Calculated properties

AcAlSeO6 [P312] by r2SCAN+SOC -> spin-orbit-induced spin splitting in the valence band 110 meV, conduction-band spin splitting Δc 0.00 meV
Ba13Sn8Si6P22 [I-42m] by r2SCAN+SOC -> spin-orbit-induced spin splitting in the valence band 0.00 meV, spin-splitting coefficient αVB 0.07 eV Å, conduction-band spin splitting Δc 0.00 meV
Ba4AsI5 [C2/m] by r2SCAN+SOC -> spin-orbit-induced spin splitting in the valence band 0.00 meV, spin-splitting coefficient αVB 0.00 eV Å, conduction-band spin splitting Δc 0.00 meV, spin-splitting parameter α of the conduction band 0.00 eV Å
C9H7BrN2O4 [P21] by r2SCAN+SOC -> spin-orbit-induced spin splitting in the valence band 0.00 meV, conduction-band spin splitting Δc 0.00 meV
Cs2HBr [R3m] by r2SCAN+SOC -> spin-orbit-induced spin splitting in the valence band 12 meV, conduction-band spin splitting Δc 0.00 meV
Sb4O5Br2 [P21/c] by r2SCAN+SOC -> spin-orbit-induced spin splitting in the valence band 0.00 meV, spin-splitting coefficient αVB 0.00 eV Å, conduction-band spin splitting Δc 0.00 meV, spin-splitting parameter α of the conduction band 0.00 eV Å
barium hexafluoroplatinate(IV) [R-3m] by r2SCAN+SOC -> spin-orbit-induced spin splitting in the valence band 0.00 meV, spin-splitting coefficient αVB 0.00 eV Å, conduction-band spin splitting Δc 0.00 meV, spin-splitting parameter α of the conduction band 0.00 eV Å
Ba2AgCuS2F2 [P-4m2] by r2SCAN+SOC -> spin-orbit-induced spin splitting in the valence band 0.00 meV, conduction-band spin splitting Δc 0.00 meV